Computed values

rutile GeO2:Cl (P42/mnm) with Cl_O on 2.08% of O sites, 1.5×10²¹ cm⁻³, neutral dopants in a periodic supercell, undoped r2SCAN lattice parameters, without SOC
functional: HSE06 on r2SCAN geometries
remark: not checked against measurements
shift of the valence band edge on doping (aligned at the host's cores): -0.016 eV
spectral weight kept by the valence band edge: 96 %
share of the valence band edge on Cl: 2.5 %
shift of the conduction band edge on doping (aligned at the host's cores): -0.167 eV
spectral weight kept by the conduction band edge: 98 %
share of the conduction band edge on Cl: 1.3 %

MgZnO2 (Pmc21) with Ge on 12.5% of the Zn sites (2.6×10²¹ cm⁻³), ordered alloy, periodic array of neutral dopants, at the undoped r2SCAN lattice, site symmetry m, no spin-orbit coupling
functional: TASK on r2SCAN geometries
remark: not checked against measurements; the host is distorted throughout the cell; another form is close in energy, and other methods may prefer it
shift of the valence band edge on doping (aligned at the host's cores): -0.038 eV
spectral weight kept by the valence band edge: 67 %
share of the valence band edge on Ge: 0.1 %

substitutionally Nb-doped HfS2 (P-3m1, 4.17% of Hf sites, 6.2×10²⁰ cm⁻³), bulk layered crystal, periodic array of neutral dopants, at the undoped r2SCAN+rVV10 lattice, site symmetry 2/m, no spin-orbit coupling
functional: TASK on r2SCAN+rVV10 geometries
remark: not checked against measurements; another form is close in energy, and other methods may prefer it
shift of the valence band edge on doping (aligned at the host's cores): -0.004 eV
spectral weight kept by the valence band edge: 100 %
share of the valence band edge on Nb: 0.0 %
spin splitting of the valence band edge (minority minus majority): 0.000 eV

Ti-doped 3C-SiC (F-43m) with 3.12% of the Si sites substituted (1.5×10²¹ cm⁻³), neutral dopants in a periodic supercell, undoped r2SCAN lattice parameters, without SOC
functional: LAK on r2SCAN geometries
remark: not checked against measurements
shift of the valence band edge on doping (aligned at the host's cores): -0.101 eV
spectral weight kept by the valence band edge: 97 %
share of the valence band edge on Ti: 2.6 %
shift of the conduction band edge on doping (aligned at the host's cores): -0.022 eV
spectral weight kept by the conduction band edge: 91 %
share of the conduction band edge on Ti: 8.3 %

GaAs (F-43m) with Al on 1.56% of the Ga sites (3.4×10²⁰ cm⁻³), periodic array of neutral dopants, at the undoped r2SCAN lattice, no spin-orbit coupling
functional: r²SCAN
remark: not checked against measurements
shift of the valence band edge on doping (aligned at the host's cores): -0.007 eV
spectral weight kept by the valence band edge: 100 %
share of the valence band edge on Al: 0.2 %
shift of the conduction band edge on doping (aligned at the host's cores): 0.015 eV
spectral weight kept by the conduction band edge: 99 %
share of the conduction band edge on Al: 0.3 %

Sb-doped 2H-WS2 (P63/mmc) with 2.08% of S sites substituted (7.7×10²⁰ cm⁻³), layered bulk, periodic dopants (q = 0), undoped r2SCAN+rVV10 cell, w/o SOC
functional: r2SCAN on r2SCAN+rVV10 geometries
remark: not checked against measurements
shift of the valence band edge on doping (aligned at the host's cores): 0.074 eV
spectral weight kept by the valence band edge: 96 %
share of the valence band edge on Sb: 2.5 %
shift of the conduction band edge on doping (aligned at the host's cores): 0.007 eV
spectral weight kept by the conduction band edge: 97 %
share of the conduction band edge on Sb: 0.8 %

S-doped Si3Ge (P-4m2, 2.08% of Si sites substituted, 7.5×10²⁰ cm⁻³), ordered alloy, charge-neutral dopants repeated periodically, Si_2Ge_2-coordinated site, cell at the pristine-host r2SCAN lattice, site symmetry mm2 (C2v), spin-orbit omitted
functional: r²SCAN
remark: not checked against measurements; another form is close in energy, and other methods may prefer it; its carriers are neither clearly free nor bound
shift of the valence band edge on doping (aligned at the host's cores): -0.108 eV
spectral weight kept by the valence band edge: 94 %
share of the valence band edge on S: 2.1 %
shift of the conduction band edge on doping (aligned at the host's cores): -0.064 eV
spectral weight kept by the conduction band edge: 93 %
share of the conduction band edge on S: 2.6 %

C-doped InAlP2 (P-4m2, 6.25% of In sites substituted, 6.8×10²⁰ cm⁻³), ordered (non-random) alloy, ordered array of neutral dopants, undoped-host r2SCAN cell, site point group Cs, SOC off
functional: r²SCAN
remark: not checked against measurements; another form is close in energy, and other methods may prefer it
shift of the valence band edge on doping (aligned at the host's cores): 0.030 eV
spectral weight kept by the valence band edge: 73 %
share of the valence band edge on C: 0.5 %
spin splitting of the valence band edge (minority minus majority): 0.032 eV
shift of the conduction band edge on doping (aligned at the host's cores): 0.083 eV
spectral weight kept by the conduction band edge: 71 %

InGaZnO4 (R3m) with La on 11.1% of the Ga sites (1.4×10²¹ cm⁻³), crystal with Ga and Zn in separate layers, periodic array of neutral dopants, at the undoped r2SCAN lattice, no spin-orbit coupling
functional: r²SCAN
remark: not checked against measurements
shift of the valence band edge on doping (aligned at the host's cores): 0.025 eV
spectral weight kept by the valence band edge: 92 %
share of the valence band edge on La: 0.2 %
shift of the conduction band edge on doping (aligned at the host's cores): 0.155 eV
spectral weight kept by the conduction band edge: 89 %
share of the conduction band edge on La: 1.0 %

SiGe (F-43m) with O on 3.12% of the Si sites (7.3×10²⁰ cm⁻³), ordered alloy, periodic array of neutral dopants, at the undoped r2SCAN lattice, site symmetry 3m, no spin-orbit coupling
functional: HSE06 on r2SCAN geometries
remark: not checked against measurements; another form is close in energy, and other methods may prefer it
shift of the valence band edge on doping (aligned at the host's cores): -0.106 eV
spectral weight kept by the valence band edge: 84 %
share of the valence band edge on O: 1.5 %
shift of the conduction band edge on doping (aligned at the host's cores): 0.105 eV
spectral weight kept by the conduction band edge: 80 %
share of the conduction band edge on O: 1.1 %

F-43m phase of ZnSe with Li-for-Zn substitution at 6.25% of the Zn positions (doping level 1.4×10²¹ cm⁻³), neutral dopants in a periodic supercell, undoped r2SCAN lattice parameters, without SOC
functional: LAK on r2SCAN geometries
remark: not checked against measurements
shift of the valence band edge on doping (aligned at the host's cores): 0.079 eV
spectral weight kept by the valence band edge: 98 %
share of the valence band edge on Li: 0.6 %
shift of the conduction band edge on doping (aligned at the host's cores): 0.207 eV
spectral weight kept by the conduction band edge: 96 %
share of the conduction band edge on Li: 0.5 %

Nb-doped 2H-MoS2 (P63/mmc) with 3.12% of Mo sites substituted (5.8×10²⁰ cm⁻³), layered bulk, periodic dopants (q = 0), undoped r2SCAN+rVV10 cell, w/o SOC
functional: TASK on r2SCAN+rVV10 geometries
remark: not checked against measurements
shift of the valence band edge on doping (aligned at the host's cores): 0.066 eV
spectral weight kept by the valence band edge: 97 %
share of the valence band edge on Nb: 2.5 %
shift of the conduction band edge on doping (aligned at the host's cores): 0.023 eV
spectral weight kept by the conduction band edge: 97 %
share of the conduction band edge on Nb: 0.3 %